Calculated properties

monoclinic ZnGaInO4 [P2/m, no. 10], hafnium-for-indium substitution paired with interstitial oxygen, Ga and Zn ordered in rows, charge +1, C1 but nearly Cs symmetry, local vibrational mode: the only one, mainly a stretch of O-O
functional: r²SCAN
normalised kinetic energy distribution (KED) weight in the mode for a neighbouring O atom 1.45 Å away from the defect's O: 0.53
fraction of the mode's kinetic energy localized on the defect's O atom: 0.47

CHCHCHCHCH* dissociation to CHCHCCHCH* + H* on Si-terminated PtSi(011) (cell axes ordered b < a < c)
functional: rev-vdW-DF2
remark: this method missed its lab check
transition-state energy relative to the adsorbed reactant: 0.84 eV

clean Co(0001) single-crystal surface, ordered monolayer of the amine C4H11N (R-NH2 → RNH2*, R = butyl), grafting density 4.76 molecules/nm², 1 per simulation cell
functional: optB88-vdW on rev-vdW-DF2 geometries
remark: this kind of calculation missed its lab check; such changes were mostly too negative; noisy by about 0.05 eV
work-function modification Δϕ due to the coating: -2.98 eV

W5 cluster on Ta(110), putative global minimum, unreacted with the surface
functional: r2SCAN+rVV10
remark: this method missed its lab check
−E_form per atom of the adsorbed cluster, relative to isolated adatoms (positive = stable): 0.65 eV
adatom detachment energy (one atom, final state an isolated adatom): 0.69 eV
per-atom energy with the bulk metal as zero: 1.21 eV
cluster binding energy per atom with respect to atoms in vacuum (> 0 if bound): 7.14 eV
splitting energy into 3-atom + 2-atom adsorbed clusters: 1.33 eV